Crystal	System	Theory	Remark	Quadrupole coupling eQVzz/h of ¹⁷O [MHz]	Net spin on the atom (in its Voronoi cell) [electrons]
baddeleyite-type HfO2	Si(Hf)-Lu(Hf), charge 0, spin 1/2, about C1 symmetry, nucleus: O with 3 Hf at 2.11 to 2.16 Å and 1 O at 2.12 Å, with the most spin	r²SCAN on HSE06 geometries	a lower, rearranged state exists	-6.39	0.470